[DFT (PBEsol)] Sn2AgAuNi in P3m1, trigonal: E_f = -0.04 eV atom⁻¹